At the DFT (r2SCAN) level, ordered Cs0.5K1.5In3 in No. 107 (remark: doubtful: it includes the strain energy of another functional's geometry) shows an excess enthalpy over a mechanical mixture of I4/mmm Cs2In3 and I4/mmm K2In3 of 8.224 meV atom⁻¹.